When Ba2MnTcO6 in #194 is calculated with r2SCAN+U, the formation energy per atom is -2.52 eV atom⁻¹. When LiCu2PS4 in I-42m is calculated with HSE06, the calculated minimum vertical gap between the valence and conduction bands is 2.86 eV. When GaSi6P in I-4 is calculated with r2SCAN+rVV10, the ρ is 2.80 g/cm3, the formation energy ΔE_cp relative to the most competing phases is 113 meV per atom and the atomization energy per atom is 4.45 eV atom⁻¹. Experimentally, BaWO4 (I41/a) has a formation enthalpy of -407.7 kcal/mol (298 K). When tetragonal barium tungstate is calculated with r2SCAN+rVV10, the formation energy per atom is -2.90 eV atom⁻¹. When B2 LuAu (element: H) is calculated with r2SCAN, the calculated band gap after filling with hydrogen is 0.66 eV. We ran r2SCAN on YPd2 in Imma and found that its ρ is 8.45 g/cm3, its formation energy ΔE_cp relative to the most competing phases is 116 meV per atom, its atomization energy per atom is 4.90 eV atom⁻¹ and its total DOS at the Fermi energy is 0.49 per eV per atom. We ran r2SCAN on SbAsS3 in #14 and found that its formation energy per atom is -0.22 eV atom⁻¹. When NeSn2O2 in #139 is calculated with r2SCAN+rVV10, the formation energy per atom is -1.09 eV atom⁻¹. When LiBaAs in #187 is calculated with DD-r2SCANH with spin-orbit coupling, the excess of the smallest direct bandgap over the fundamental bandgap at the DD-r2SCANH level is 0.00 eV. When Cs2AuClF8 in #71 is calculated with r2SCAN, the formation energy per atom is -1.76 eV atom⁻¹. We ran r2SCAN on TiAl3-type HfGa3 and found that its calculated band-gap energy is 0.00 eV. When Rb2AlCrF6 in Fm-3m is calculated with r2SCAN+U, the largest local moment is 4.10 μB, the magnetization is 0.39 T and the FM stabilisation energy against the most favourable competing order is 0.0 meV per magnetic atom.